DFT results

(101) tetragonal Zn₂AuNi₃ surface (P4/mmm, tetragonal), 8.0 Å thin film / rMS-RPBEl / work function: 4.17 eV
Rh3Co7 (Amm2), (110) surface, 3.9 Å film / GGA-PBEsol / work function: 4.68 eV
(101̄0) hexagonal AuTi₆As₂ surface (P6̄2m, hexagonal), 18.2 Å thin film / HSE / work function: 4.14 eV
(100) tetragonal GaMgSrGe₂ surface (I4̄m2, tetragonal), 6.5 Å thin film / HSE / work function: 3.77 eV
(112̄0) rhombohedral Sn₂InAu surface (R3m, rhombohedral), 8.7 Å thin film / DFT-LDA / work function: 4.10 eV
(010) orthorhombic Mo₃Nb₂Ti surface (Cmm2, orthorhombic), 11.3 Å thin film / r²SCAN / work function: 4.54 eV
(112̄0) trigonal SnInSb surface (P3m1, trigonal), 10.7 Å thin film / HISS+SOC / work function: 4.23 eV
(101) tetragonal SnCu₂Sc₂ surface (P4/mbm, tetragonal), 6.2 Å thin film / r²SCAN / work function: 3.49 eV